Simulation summary

Crystal, Space group, Functional, Result
Zn₄P₆N₁₂S, "I4̄3m, no. 217", DFT (r2SCAN), Zn 3d orbital occupancy per atom 10; centre of gravity of the occupied Zn 3d states with respect to the top of the valence band -5.04 eV; P 3p orbital occupancy per atom 1.4; centre of gravity of the occupied P 3p states with respect to the top of the valence band -6.69 eV; N 2p orbital occupancy per atom 4.5; centre of gravity of the occupied N 2p states with respect to the top of the valence band -3.56 eV
RbTiSnCl₆, "C2, no. 5", r2SCAN+U+rVV10, E_VBM − E_VBM(opposite spin) 0.59 eV; fully spin-polarised energy range at the bottom of the conduction band 0.65 eV